Calculated properties

non-spin-polarized r2SCAN+rVV10//rev-vdW-DF2 in VASP gives splitting of RuCl(CO)2* into Ru(CO)2* and Cl* on the RuAl(110) facet (remark: the same calculation in rev-vdW-DF2 missed its lab check; these minima needn't be the lowest) an activation barrier of the forward step, referenced to the local minimum just before the saddle point of 0.240 eV and a reverse activation barrier from the local minimum immediately after the transition state of 0.496 eV.
HSE06 ΔSCF on r2SCAN geometries gives an O atom (neighbours Zn at 1.94 Å (which has 4 O), Zn at 1.95 Å (5 O), Zn at 1.96 Å (4 O), Zn at 2.02 Å (4 O)) in amorphous In-Ga-Zn-O (In:Ga:Zn = 2:1:2) (defect-free, quenched sample 5) (remark: not checked against measurements; a learned potential made the glass) an O 1s XPS binding energy shift vs. the mean over O atoms in the defect-free film of 0.21 eV.